According to r2SCAN ΔSCF on r2SCAN+rVV10 geometries, a Hf atom (in C4H12HfN2; bonded to 2 N, and to 3 O of the surface) of the adsorbed product of the step O-H* + O-Hf(NMe2)3* → (O)2Hf(NMe2)2* + HNMe2 (earlier: Hf(NMe2)4 binds at O-H and loses NMe2 as HNMe2) on hydroxyl-covered monoclinic HfO2(001) with a bridging OH density of 7.6 × 10¹⁴ cm⁻² (adsorbed at a surface density of 0.95 × 10¹⁴ per cm²) (remark: its lab check passed, but had no case like this; its calibration, in a metal, may not carry over; the product may have lower forms; less sure for a transition metal in a compound) has a Hf 4f7/2 core-level binding energy (CLBE, from the surface's pre-adsorption vacuum level, aligned to one measured peak) of 20.88 eV.
According to dielectric-dependent r2SCAN hybrid on r2SCAN geometries, Be interstitial at the Lomer dislocation in cubic Si in Fd-3m (Burgers vector 1/2⟨110⟩, line along ⟨110⟩, glide plane (001), core structure: 5/7 ring, one defect per 15.4 Å of line) (remark: the same calculation in r2SCAN missed its lab check; may be much too strong, as the cell's other dislocations add to the shear; the clean core has a lower form, which was corrected for; the crystal between the cell's cores is strongly sheared) has a defect–dislocation binding energy at midgap EF, q = 0 at the core and q = +1 in the bulk, positive for attraction of 0.97 eV.
At the LDA level, a (101) superlattice of rutile TiO2 and SnO2 (1 and 3 cation planes in turn, stress-free, space group Pc, the ideal rutile cell's axes) (remark: not checked against measurements) shows a lattice parameter along the a axis of 4.676 Å, a b lattice parameter of 4.690 Å, a c-axis lattice constant of 3.132 Å, a formula-unit volume of 34.34 Å³ and a maximum deviation of the cell angles from 90° of 0.1 deg.
According to r2SCAN on HSE06 geometries, the aluminum–nitrogen complex (Al_Hf–N_O) in HfZrO4 in Pc (polar orthorhombic phase, Hf and Zr in alternate (001) planes, charge -1, spin 1/2, on the O site with 2 Hf and 1 Zr at a mean 2.11 Å, about C1 symmetry, nucleus: Hf with 6 O at 2.02 to 2.32 Å and 1 N at 2.23 Å, 2.23 Å from the atom with the most spin) (remark: this charge is never the stable one) has a Voronoi spin population of the atom of -0.008 electrons.
At the TASK on r2SCAN+rVV10 geometries level, (001)-oriented polar orthorhombic Hf0.5Zr0.5O2 (space group Pca2_1) between short-circuited nitrogen-terminated TiN(111) electrodes (8 cation planes thick, ordered alloy, rock-salt TiN strained to fit the film, abrupt single-domain model, polarization counted from cubic fluorite, with 1 O removed for each outermost cation at its top interface, polarized away from the top interface) (remark: not checked against measurements; an electrode reconstructed in the reference capacitor) shows a top-interface CBO shift from the stoichiometric-interface value of -0.55 eV.
According to r2SCAN with a full core hole, an O atom (neighbours Ga at 1.88 Å (which has 5 O), Ga at 1.88 Å (4 O), In at 2.15 Å (6 O), Zn at 2.33 Å (5 O)) in amorphous mixed oxide of indium, gallium and zinc in the atomic proportions 2:3:1 (melt-quench model no. 6, without defects, 1 eV smearing, energy calibration from the experimental ZnO peak position) (remark: such values missed their lab check; a learned potential made the glass) has an O K-edge absorption onset at a cross section of 0.25 Mb of 532.95 eV, an O K-edge XAS centroid (528–548 eV) of 538.55 eV, an energy position of peak 1 of 2 in the O K-edge X-ray absorption near-edge structure of 535.2 eV and an absorption peak position E_peak at the O K edge (peak 2 of 2) of 537.7 eV.
At the r2SCAN+rVV10//rev-vdW-DF2 level, SiH2I(ads) → SiH2(ads) + I(ads) on HfSi(210) (Si termination, b < c < a setting) (remark: the same calculation in rev-vdW-DF2 missed its lab check) shows an activation barrier relative to the adsorbed reactant of 0.00 eV.
According to RPBE//r2SCAN+rVV10, the reaction Sn* + 4 F* + 3 HI(g) → Sn vacancy + SnFI3(g) + 3 HF(g) at a top Sn atom (originally bonded to 6 F) on SnF4(001) (surface area of 1.65 nm² per cell) (remark: r2SCAN+rVV10 missed its lab check on which materials etch) has an overall reaction energy per atom removed of -0.44 eV.
At the DD-PBE0 on HSE06 geometries level, interstitial Au in wurtzite GaN in P63mc (charge 0, spin 1/2, about C1 symmetry, nucleus: Ga with 2 N at 1.90 to 1.91 Å, 1 Au at 2.29 Å and 3 Ga at 2.50 to 2.72 Å, part of the defect and with the most spin) (remark: the isotropic part lacks core polarization) shows a ⁶⁹Ga isotropic hyperfine coupling of 2922 MHz and a Ga-69 dipolar hyperfine constant A_dip (A∥ = A_iso + 2A_dip) of 88.8 MHz.
At the TASK level, W on Ga's site near the interface of amorphous Al2O3 on amorphous InGa3Zn2O8 (0.6 Å into the amorphous InGa3Zn2O8 from interface 1) (remark: one site in one model; shallow levels aren't counted; includes a wider rearrangement of the stack) shows a stable defect charge from VBM to CBM of amorphous InGa3Zn2O8 of 3 e.
According to r²SCAN, O interstitial defect in the vicinity of the orthorhombic Hf0.5Zr0.5O2(100)/a-SiO2 interface (interface 2, 0.8 Å into a-SiO2, charge +2: bonded to 1 O + 1 Si, charge -2: bonded to 1 Hf + 2 Si) (remark: one site in one model; includes a wider rearrangement of the stack; its rebonding leaves an atom further out short of a bond; the same calculation in HSE06 missed its lab check) has a defect effective U parameter centered on charge state +1 of 0.18 eV.
According to TASK on r2SCAN geometries, BP (F-43m) with Ge replacing 1.56% of the P atoms (6.7×10²⁰ cm⁻³) (periodic charge-neutral doping, pristine r2SCAN lattice constants, SOC not included) (remark: not checked against measurements) has a height of the valence-band maximum (VBM) above the Fermi energy of 0.246 eV and a Fermi level position below the conduction band minimum of 1.634 eV.